## In2SeS2 in R-3m, Cl on S's site
derived from HSE06, and from a hydrogen-like model (on r²SCAN+rVV10's band mass), and from the study of a defect (r²SCAN+rVV10, against HSE06's band edges) results
formation energy of the ionized donor at the CBM: -0.06 eV

## Cd4ZnO5 in I4/m, F on O's site
derived from HSE06, and from a hydrogen-like model (on r²SCAN+rVV10's band mass), and from the study of a defect (r²SCAN+rVV10, against HSE06's band edges) results
formation energy of the ionized donor at the CBM: -0.89 eV